DFT results

## strontium calcium copper oxide SrCaCu4O4 (#119), +4.5% [100]/[001] shear strain
r2SCAN results
hole mass (harmonic mean over directions): 0.720 m_e
energy relative to the unstrained cell: 2.380 meV/atom
shear stress: 1.229 GPa

## CoTeI (#11)
SCAN results
hole mass (harmonic mean over directions): 1.157 m_e

## Cs3H2F (#65)
WC results
hole mass (harmonic mean over directions): 0.562 m_e
shear modulus (Hill average): 10.06 GPa
Young's modulus (Hill average): 24.85 GPa
highest zone-centre vibration of the computed cell: 630.0 cm⁻¹
energy relative to the I4/mmm order: 0.309 meV/atom
Poisson's ratio (Hill average): 0.235

## ZnCdGe2P2As2 (#5), +1.5% [010]/[100] shear strain
PBEsol results
hole mass (harmonic mean over directions): 0.095 m_e
energy relative to the unstrained cell: 0.798 meV/atom
shear stress: 0.765 GPa